Computed values

the aqueous cleavage of the Zn-O bond of Zn(OH)(H2O)2-OSn(OH)3 (a cluster model of an oxide of In, Ga, Zn or Sn, such as IGZO or ITO) by water (hydrolytic cleavage in neat water with 3 additional explicit waters) was studied in r2SCAN-D4/SMD//B3LYP-D4 (remark: this method missed its lab check; includes the metal's uptake of water; the metal may hold too few waters; forms with a further bridge, which can be much lower, were left out), where its Gibbs free energy of the reactant complex relative to the separated reactants at 25 °C equals -78.7 kJ/mol, its relative Gibbs free energy of the Zn–O cleavage TS at 25 °C (separated reactants = 0) equals -55.1 kJ/mol and its relative free energy of the product complex (PC) at 25 °C, with the sum of the isolated reactants set to zero equals -70.1 kJ/mol.
the wet chemical oxidation of the Si-Si bond in silicon (cluster model SiH(SiH₃)₂-SiH₃) by aqueous ClO⁻ (concerted oxidation with 3 additional explicit waters, etchant concentration 1 mol L⁻¹) was studied in ωB97M-V/C-PCM//B3LYP-D4 (remark: this method missed its lab check), where its Gibbs free energy of the reactant complex relative to the separated reactants at 25 °C equals 36.8 kJ/mol, its Gibbs energy of the transition state relative to the separated reactants (2 Si-O bonds form, Si-Si breaks and O-Cl breaks, 25 °C) equals 57.0 kJ/mol and its relative free energy of the product complex (PC) at 25 °C, with the sum of the isolated reactants set to zero equals -449.8 kJ/mol.
the aqueous TiF₃-OTi(OH)₃ + F⁻ reaction (Ti–O cleavage, TiO₂ cluster model) (3 additional explicit water molecules, 1 M etchant, pathway in which the metal first binds the incoming group) was studied in ωB97M-V/C-PCM//B3LYP-D4 (remark: this method missed its lab check; includes the metal's uptake of water; the metal may hold too few waters; forms with a further bridge, which can be much lower, were left out), where its Gibbs free energy of the reactant complex relative to the separated reactants at 25 °C equals -48.7 kJ/mol, its Gibbs free energy difference ΔG at 25 °C of transition state 1 (Ti-F formation accompanied by H transfer) with respect to the sum of the isolated reactants equals -23.1 kJ/mol, its ΔG for forming the first intermediate, with the bond unbroken and a new non-water ligand on the metal, from the separate reactants at 25 °C equals -89.4 kJ/mol, its TS2 free energy vs. free reactants (3 H transfers, 25 °C) equals -32.7 kJ/mol, its Gibbs free energy of the second intermediate (bond intact, new non-water ligand on the metal) relative to the separated reactants at 25 °C equals -72.6 kJ/mol and its G(TS3, Ti-O breaking) − ΣG(isolated reactants) at 25 °C equals -38.5 kJ/mol.
the Si–C cleavage reaction SiF₃–CH₃ + 2 HF in water (cluster model of low-k OSG) (associative mechanism, 3 additional explicit waters, preformed etchant complex at 1 mol/L) was studied in PBE0-D3(BJ)/SMD//B3LYP-D4 (remark: this method missed its lab check), where its Gibbs free energy of the reactant complex relative to the separated reactants at 25 °C equals 29.9 kJ/mol, its Gibbs free energy difference ΔG at 25 °C of transition state 1 (Si-F formation accompanied by H transfer) with respect to the sum of the isolated reactants equals 47.5 kJ/mol, its G_rel of the intermediate (adduct, 25 °C, separated reactants as reference) equals 40.4 kJ/mol, its Gibbs energy of the second transition state relative to the separated reactants (Si-F forms, Si-C breaks and H transfer, 25 °C) equals 141.7 kJ/mol and its relative free energy of the product complex (PC) at 25 °C, with the sum of the isolated reactants set to zero equals -75.9 kJ/mol.